Computed values

## Co2CrGaO6 [R3, no. 146], +1.6% biaxial strain in the (0001) plane, other dimensions held
HSE03 results
strong-absorption onset (α = 10 μm⁻¹): 2.670 eV
reflectivity R(λ = 589 nm): 32.46 %
RI at 589 nm: 3.648
589 nm extinction coefficient: 0.000
RI at 193 nm: 2.335
193 nm extinction coefficient: 1.475

## PbZrF6 [Cmme]
HSE06 results
strong-absorption onset (α = 10 μm⁻¹): 7.040 eV
reflectivity R(λ = 589 nm): 6.328 %
RI at 589 nm: 1.672
589 nm extinction coefficient: 0.000
RI at 193 nm: 1.995
193 nm extinction coefficient: 0.000

## Ag4C4N4Te3S [Pm, no. 6], +3% biaxial strain in the (001) plane
HSE06 results
strong-absorption onset (α = 10 μm⁻¹): 3.395 eV
reflectivity R(λ = 589 nm): 13.65 %
RI at 589 nm: 2.172
RI at 193 nm: 1.540
193 nm extinction coefficient: 1.321

## CdI3 [C2, no. 5], +0.8% biaxial strain in the (100) plane
PBEsol results
strong-absorption onset (α = 10 μm⁻¹): 2.161 eV
reflectivity R(λ = 589 nm): 30.24 %
RI at 589 nm: 3.415
589 nm extinction coefficient: 0.297
RI at 193 nm: 2.159
193 nm extinction coefficient: 1.210

## Rb3CoH6 [Fm-3m, no. 225]
r2SCAN results
strong-absorption onset (α = 10 μm⁻¹): 4.397 eV
reflectivity R(λ = 589 nm): 10.15 %
RI at 589 nm: 1.935
589 nm extinction coefficient: 0.000
RI at 193 nm: 1.372
193 nm extinction coefficient: 0.794

## CaAg2S2 [P-3m1, no. 164], at 20 GPa
HSE06 results
strong-absorption onset (α = 10 μm⁻¹): 4.132 eV
reflectivity R(λ = 589 nm): 20.56 %
RI at 589 nm: 2.659
589 nm extinction coefficient: 0.002
RI at 193 nm: 2.643
193 nm extinction coefficient: 1.495

## ε-bismuth trioxide, -1% uniaxial strain along [100]
PBEsol results
strong-absorption onset (α = 10 μm⁻¹): 3.077 eV
reflectivity R(λ = 589 nm): 21.79 %
RI at 589 nm: 2.751
589 nm extinction coefficient: 0.001
RI at 193 nm: 2.029
193 nm extinction coefficient: 1.785
observed: unstrained Bi2O3 (P21/c): refractive index 2.45 (at 589 nm)

## InGaB2As4 [Cm, no. 8], at 10 GPa
r2SCANh results
strong-absorption onset (α = 10 μm⁻¹): 2.941 eV
reflectivity R(λ = 589 nm): 31.05 %
RI at 589 nm: 3.513
589 nm extinction coefficient: 0.122
RI at 193 nm: 2.341
193 nm extinction coefficient: 3.067